Simulation summary

- θ-alumina [C2/m], Hf$_{\mathrm{Al}}$-Ga$_{\mathrm{Al}}$ pair, 0 charge state, spin-1/2, at Al sites with 4 and 6 O neighbors at average distances of 1.77 and 1.93 Å respectively, near-C1 symmetry: HSE06 (remark: this charge is never the stable one) N↑ − N↓ summed over all Al atoms 0.11 electrons, N↑ − N↓ summed over all Ga atoms 0.17 electrons, N↑ − N↓ summed over all Hf atoms 0.33 electrons, N↑ − N↓ summed over all O atoms 0.40 electrons
- wurtzite aluminum nitride [P6$_3$mc], V$_{\mathrm{Al}}$-Ga$_{\mathrm{Al}}$ pair, -1 charge state, S = 1, near-C1 symmetry: HSE06 N↑ − N↓ summed over all Al atoms 0.01 electrons, N↑ − N↓ summed over all Ga atoms 0.00 electrons, N↑ − N↓ summed over all N atoms 1.99 electrons